| crystal | case | method | remark | isotropic ¹¹B hyperfine coupling constant [MHz] | dipolar hyperfine coupling T of ¹¹B (A∥ = a_iso + 2T) [MHz] |
|---|---|---|---|---|---|
| hexagonal BN | B-on-N antisite, at the measured lattice, charge +1, spin 1/2, about C1 symmetry, nucleus: B with 2 N at 1.41 to 1.44 Å and 1 B at 1.83 Å, 1.83 Å from the atom with the most spin | HSE06 | the state is in doubt; in a test radical the isotropic part was over 25% off the all-electron value | 124 | 17.1 |